Calculated properties

SrAgSn (Pnma) by DFT-r2SCAN -> average Bader volume of Sr 20.4 Å^3, average Bader volume of Ag 27.3 Å^3, average Bader volume of Sn 33.9 Å^3
Ba3Ru(CN)3 (P6_3/m) by DFT-r2SCAN -> average Bader volume of Ba 28.1 Å^3, average Bader volume of Ru 27.7 Å^3, average Bader volume of C 11.1 Å^3, average Bader volume of N 20.9 Å^3
ordered Y3PTe1.5S0.5 (C2/m) by r²SCAN+rVV10 -> average Bader volume of Y 16.1 Å^3, average Bader volume of P 31.2 Å^3, average Bader volume of Te 39.0 Å^3, average Bader volume of S 28.5 Å^3
Mg5NiPd6 (Immm) by DFT-r2SCAN -> average Bader volume of Mg 5.4 Å^3, average Bader volume of Ni 12.8 Å^3, average Bader volume of Pd 23.5 Å^3